Simulation summary

[r2SCAN+U] La2CuCoO6 (space group P21/c): energy above hull = 4 meV/atom, density = 7.04 g/cm³
[DFT (r2SCAN)] ScMgAu2Zn2 (space group P-3m1): field gradient Vzz (Au) = 29.4 ×10²¹ V/m², field gradient's asymmetry (Au) = 0.00, quadrupole coupling size (Au) = 389 MHz, highest NQR line (Au) = 194 MHz
[DFT (r2SCAN)] Cu2ZnSiTeSe3 (space group Cm): rms displacement along one axis at 0 K (Cu) = 0.053 Å, rms displacement along one axis at 0 K (Zn) = 0.050 Å, rms displacement along one axis at 0 K (Si) = 0.049 Å, rms displacement along one axis at 0 K (Te) = 0.038 Å, rms displacement along one axis at 0 K (Se) = 0.042 Å
[r2SCAN+rVV10] CsCuHgCl4 (space group P21/m): field gradient Vzz (Cs) = 2.26 ×10²¹ V/m²
[r2SCAN+U+rVV10] CrH2Br6 (space group C2/c): energy above hull = 94 meV/atom, density = 3.74 g/cm³
[r2SCAN+rVV10] Cs3Pm3PuS8 (space group R-3m) (remark: 4f levels left out): formation energy with spin-orbit coupling = -2.077 eV/atom
[DFT (r2SCAN)] Ba5Si2Sb (space group I4/mcm): nearest neighbours (Si–Si) = 2.53 Å, nearest neighbours (Ba–Si) = 3.39 Å, nearest neighbours (Ba–Sb) = 3.70 Å
[DFT (r2SCAN)] YSc3Ir4 (space group P4/mmm): field gradient Vzz (Ir) = 7.99 ×10²¹ V/m², field gradient's asymmetry (Ir) = 0.60, quadrupole coupling size (Ir) = 158 MHz, highest NQR line (Ir) = 83.3 MHz